[PBEsol ΔSCF on r2SCAN+rVV10 geometries] surface-hydroxylated m-HfO2(001) (7.6 OH_br/nm²), C atom (in C5H7O2; bonded to 3 H and C; one of 2 alike) of reacted acetylacetone (enol) (split into C5H7O2 (on Hf) and H (on O)), adsorbed at a surface density of 0.95 × 10¹⁴ per cm² (remark: not checked against measurements; other products may be lower): ΔBE(C 1s) relative to the C bonded to 3 H and C in gaseous acacH, average of 2 such atoms = -1.22 eV
[r2SCAN ΔSCF on r2SCAN+rVV10 geometries] bare β-Si3N4(0001), C atom (in C2H5Ga; bonded to 2 H, C and Ga) of reacted GaEt3 (split into C2H5Ga (on N) and 2 × C2H5 (on Si)), coverage 0.67 per nm² (remark: not checked against measurements; the surface is metastable, as it has a lower form; other products may be lower): core-level binding-energy shift of C 1s with respect to C bonded to 2 H, C and Ga in GaEt3 vapor = 0.06 eV, C 1s core-level binding energy shift, initial-state term, relative to C bonded to 2 H, C and Ga in triethylgallium vapor = 1.28 eV, final-state (screening) part of the C 1s shift (relative to C bonded to 2 H, C and Ga in gaseous GaEt3) = -1.22 eV